When a neutral arsenic vacancy (next to 1 Al and 3 B) in BAl₃P₂As₂ (space group #156) (cell size N_atoms = 32) is calculated with LDA, the net μ_spin per cell is 0.937 μB and the largest atomic spin magnetic moment is 0.166 μB.
We ran r²SCAN on a neutral arsenic vacancy in InAs (cell size N_atoms = 32) (remark: doubtful) and found that its net μ_spin per cell is 0.331 μB and its largest atomic spin magnetic moment is 0.022 μB.
We ran r²SCAN on a neutral copper interstitial defect in GeSi₂O₆ (space group #5) (cell size N_atoms = 36) and found that its net μ_spin per cell is 1 μB and its largest atomic spin magnetic moment is 0.257 μB.
We ran PBE on Sb substituting for Te in LaTeF (space group P4/nmm) (1 in 8) (remark: doubtful) and found that its net μ_spin per cell is 0.148 μB and its largest atomic spin magnetic moment is 0.043 μB.
We ran PBE on zirconium on the niobium site in half-Heusler NbFeSb (1/8 substitution) (remark: doubtful) and found that its net μ_spin per cell is 0.407 μB and its largest atomic spin magnetic moment is 0.074 μB.
We ran r²SCAN on a neutral lanthanum vacancy in CaCu5-type LaNi₅ (space group #191) (cell size N_atoms = 36) (remark: doubtful) and found that its net μ_spin per cell is 14.18 μB.
We ran PBEsol on a neutral hydrogen interstitial defect in MgNiO₂ (space group #166) (cell size N_atoms = 28) and found that its net μ_spin per cell is 13 μB and its largest atomic spin magnetic moment is 1.522 μB.
We ran PBEsol on molybdenum on the vanadium site (8-fold site) in hexagonal V₅Si₃ (1/20 substitution) (remark: doubtful) and found that its net μ_spin per cell is 0.224 μB.